Calculated properties

CuSbAs₂ (space group I4̄2d, no. 122), +1.5% biaxial strain in the (001) plane by DFT-r2SCAN => N(E) within ~0.2 eV of EF 0.101 states/eV per atom, strain energy 2.972 meV/atom, mean in-plane normal stress in the tension-positive convention 1.330 GPa
Cd₅BeSe₄Te₂ (space group P3m1, no. 156) by DFT-PBEsol => bulk modulus K 49 GPa